DFT results

tetragonal Ti2MoGa2 [P4/mbm] | vdW-DF3-opt1 | density of states within about 0.2 eV of the Fermi level 0.660 states/eV per atom